Compound	System	Functional	Remark	Saddle-point energy relative to the initial site, ZPE not included [eV]
inward diffusion of B at the Si-terminated NbSi2(10-12) surface	1.0 B atoms/nm², from its most stable site up to 2.15 Å deep to that 2.15 to 4.3 Å deep	rev-vdW-DF2	not checked against measurements; a lower minimum on the outer side makes the barrier from there higher; the saddle leads to a state with a displaced host atom; not the effective barrier, as the route passes a lower minimum that would trap the atom	1.60
near-surface diffusion of B away from the bulk in Ni/Si-terminated NiSi(010)	axes b < a < c, 1.7 B atoms/nm², from its most stable site 2.15 to 4.3 Å deep to that up to 2.15 Å deep	r²SCAN+rVV10 on rescaled rev-vdW-DF2 geometries	not checked against measurements; the saddle leads to a state with a displaced host atom; not the effective barrier, as the route passes a lower minimum that would trap the atom	0.31
near-surface diffusion of P away from the bulk in Si/Ti-terminated TiSi(210)	axes b < c < a, 1.0 P atoms/nm², from its most stable site up to 2.15 Å deep to that on the surface	RPBE on rescaled rev-vdW-DF2 geometries	not checked against measurements; metastable, as a structure with a displaced host atom lies over 1 eV lower; a lower route may have been missed; the saddle leads to a state with a displaced host atom; not the effective barrier, as the route passes a lower minimum that would trap the atom	0.16
outward diffusion of Cl at the Si/Ti-terminated C54-TiSi2(131) surface	axes a < b < c, 1.4 Cl atoms/nm², from its most stable site 2.15 to 4.3 Å deep to that on the surface	r²SCAN+rVV10 on rescaled rev-vdW-DF2 geometries	not checked against measurements; a host atom moved far off its site; metastable, as a structure with a displaced host atom lies over 1 eV lower; the saddle leads to a state with a displaced host atom; not the effective barrier, as the route passes a lower minimum that would trap the atom	0.10
outward diffusion of S at the Mo(111) surface	1.9 S atoms/nm², from its most stable site 2.15 to 4.3 Å deep to that on the surface	rev-vdW-DF2	not checked against measurements; metastable, as a structure with a displaced host atom lies over 1 eV lower; the saddle leads to a state with a displaced host atom; not the effective barrier, as the route passes a lower minimum that would trap the atom	0.62
S diffusion into the Si-terminated NiSi2(111) surface	2.0 S/nm², most stable site at depth ≤ 2.58 Å → most stable site at 2.58–5.16 Å depth	r²SCAN+rVV10 on rescaled rev-vdW-DF2 geometries	not checked against measurements; a host atom moved far off its site; metastable, as a structure with a displaced host atom lies lower; a whole plane shifted sideways, so it may depend on the slab's size; not the effective barrier, as the route passes a lower minimum that would trap the atom	1.13
F diffusion into the Pd(111) surface	F coverage 10.1 nm⁻² (6 per cell), least strongly bound atom, lowest-energy adsorption site → lowest-energy subsurface site (depth ≤ 2.15 Å), others stay on the surface	r²SCAN+rVV10 on rescaled rev-vdW-DF2 geometries	not checked against measurements; metastable, as a structure with a displaced host atom lies lower; the saddle leads to a state with a displaced host atom; not the effective barrier, as the route passes a lower minimum that would trap the atom	0.41
O out-diffusion at the Si-terminated hexagonal MoSi2(10-11) surface	1.4 O atoms/nm², from the lowest-energy site at a depth of 2.15–4.3 Å to the lowest-energy site within 2.15 Å below the surface	BEEF-vdW on rescaled rev-vdW-DF2 geometries	not checked against measurements; not the effective barrier, as the route passes a lower minimum that would trap the atom	0.35
outward hopping of atomic sulfur at Si-terminated tetragonal WSi2(112)	1.2 S atoms/nm², from the lowest-energy site at a depth of 2.15–4.3 Å to the lowest-energy site within 2.15 Å below the surface	r²SCAN+rVV10 on rescaled rev-vdW-DF2 geometries	not checked against measurements; metastable, as a structure with a displaced host atom lies over 1 eV lower; a lower route may have been missed; the saddle leads to a state with a displaced host atom; not the effective barrier, as the route passes a lower minimum that would trap the atom	0.57
carbon outdiffusion at the tungsten (100) surface	1.2 C atoms/nm², from the lowest-energy site at a depth of 2.15–4.3 Å to the lowest-energy site within 2.15 Å below the surface	rev-vdW-DF2	not checked against measurements; not the effective barrier, as the route passes a lower minimum that would trap the atom	1.74
O diffusion into the Rh(100) surface	1.7 O/nm², most stable site at depth ≤ 2.15 Å → most stable site at 2.15–4.3 Å depth	BEEF-vdW on rescaled rev-vdW-DF2 geometries	not checked against measurements; the saddle leads to a state with a displaced host atom; not the effective barrier, as the route passes a lower minimum that would trap the atom	2.14
inward hopping of O atoms at the IrAl(110) surface with Al/Ir termination	9.8 oxygen adatoms per square nanometer (5 per cell), all left on the surface but the most weakly bound, which moves from its best buried site no deeper than 2.15 Å to its best site 2.15 to 4.3 Å deep	rev-vdW-DF2	not checked against measurements; the saddle leads to a state with a displaced host atom; not the effective barrier, as the route passes a lower minimum that would trap the atom	2.43